Computed values

| Compound | Space group | Functional | Average surface energy of the equilibrium crystal shape from slabs relaxed only with a machine-learning potential [J m⁻²] | Area fraction of the dominant facet family in the Wulff shape (slabs relaxed by MLIP only) [%] | Equilibrium morphology flatness (slabs optimized with a machine-learning force field alone) | Elongation of the equilibrium crystal shape from slabs relaxed only with a machine-learning interatomic potential | ECS sphericity from surface slabs optimised with an ML potential alone |
|---|---|---|---|---|---|---|---|
| rhombohedral Cu2Th3BaGe4 | R-3m, No. 166 | PET-OMat, on slabs that it relaxed and DFT didn't | 0.77 | 74 | 1.54 | 1 | 0.83 |